1. Ti2TaNb3 (P3m1, #156), constrained to the Ti2TaW3 lattice: r2SCAN+D3(BJ)+SOC near-Fermi-level density of states (DOS, window half-width ≈ 0.2 eV) 1.213 states/eV per atom
2. Zr3SeTe5 (P3m1, #156): mBEEF near-Fermi-level density of states (DOS, window half-width ≈ 0.2 eV) 0.204 states/eV per atom